Q: What does r2SCAN give for monoclinic Rh$_2$PtGe$_4$ [#12]?
A: The D(E$_F$) with spin-orbit interaction is 0.34 per eV per atom.

Task: estimate the r2SCAN result for orthorhombic La$_2$AuGa [#38].
Answer: D(E$_F$) with spin-orbit interaction 0.79 per eV per atom

Task: estimate the r2SCAN result for tetragonal Hf$_5$RuRh$_4$ [#123].
Answer: D(E$_F$) with spin-orbit interaction 0.78 per eV per atom and cohesive energy E$_c$ including the spin-orbit interaction 6.60 eV/atom

Q: What does r2SCAN give for TiTa [P4/nmm]?
A: The D(E$_F$) with spin-orbit interaction is 1.28 per eV per atom and the cohesive energy E$_c$ including the spin-orbit interaction is 6.01 eV/atom.

Q: What does r2SCAN give for TiTa3Fe4 [P4/mmm]?
A: The D(E$_F$) with spin-orbit interaction is 0.56 per eV per atom and the cohesive energy E$_c$ including the spin-orbit interaction is 5.80 eV/atom.

Q: What does r2SCAN give for rhombohedral ZrAu$_4$Zn$_3$ [#166]?
A: The D(E$_F$) with spin-orbit interaction is 0.41 per eV per atom.

Task: estimate the r2SCAN result for tetragonal La$_2$Ni$_3$SnGe$_4$ [#115].
Answer: D(E$_F$) with spin-orbit interaction 0.35 per eV per atom

Q: What does r2SCAN give for monoclinic TaVSb$_4$ [#8]?
A: The D(E$_F$) with spin-orbit interaction is 0.15 per eV per atom.

Q: What does r2SCAN give for hexagonal MnTa$_3$S$_6$ [#182]?
A: The D(E$_F$) with spin-orbit interaction is 0.27 per eV per atom and the cohesive energy E$_c$ including the spin-orbit interaction is 5.61 eV/atom.

Q: What does r2SCAN give for hexagonal Ta$_5$Ga$_3$B [#193]?
A: The D(E$_F$) with spin-orbit interaction is 0.25 per eV per atom.

Task: estimate the r2SCAN+rVV10 result for rhombohedral AlSnSe [#166].
Answer: D(E$_F$) with spin-orbit interaction 0.20 per eV per atom

Task: estimate the r2SCAN result for rhombohedral Li$_4$PaNp$_3$S$_8$ [#166].
Answer: D(E$_F$) with spin-orbit interaction 0.27 per eV per atom

Q: What does r2SCAN give for hexagonal YNi$_2$Sn [#194]?
A: The D(E$_F$) with spin-orbit interaction is 0.56 per eV per atom.

Q: What does r2SCAN+rVV10 give for monoclinic Zr$_4$AsTe$_5$ [#12]?
A: The D(E$_F$) with spin-orbit interaction is 0.37 per eV per atom.

Q: What does r2SCAN give for cubic Ni$_3$MoTe$_4$ [#215]?
A: The D(E$_F$) with spin-orbit interaction is 0.68 per eV per atom.

Task: estimate the r2SCAN result for triclinic SrPt$_2$O$_4$ [#2].
Answer: D(E$_F$) with spin-orbit interaction 0.26 per eV per atom

Q: What does r2SCAN give for orthorhombic Y$_3$CoSn$_2$ [#62]?
A: The D(E$_F$) with spin-orbit interaction is 0.52 per eV per atom.

Task: estimate the r2SCAN result for tetragonal ScHf$_2$Pd$_2$ [#127].
Answer: D(E$_F$) with spin-orbit interaction 0.85 per eV per atom

Q: What does r2SCAN+rVV10 give for hexagonal InNbTe$_2$ [#187]?
A: The D(E$_F$) with spin-orbit interaction is 0.50 per eV per atom.

Q: What does r2SCAN give for ZrFePt2 [I4/mmm]?
A: The D(E$_F$) with spin-orbit interaction is 0.47 per eV per atom and the cohesive energy E$_c$ including the spin-orbit interaction is 5.90 eV/atom.

Task: estimate the r2SCAN result for orthorhombic Ag$_2$BiMnS$_4$ [#31].
Answer: D(E$_F$) with spin-orbit interaction 0.29 per eV per atom

Task: estimate the r2SCAN result for hexagonal Mg$_3$PtAl$_3$Ge$_2$ [#189].
Answer: D(E$_F$) with spin-orbit interaction 0.18 per eV per atom

Q: What does r2SCAN give for orthorhombic SrIrGaAl$_3$ [#51]?
A: The D(E$_F$) with spin-orbit interaction is 0.27 per eV per atom.

Task: estimate the r2SCAN result for tetragonal Mg$_3$Au$_2$ [#139].
Answer: D(E$_F$) with spin-orbit interaction 0.28 per eV per atom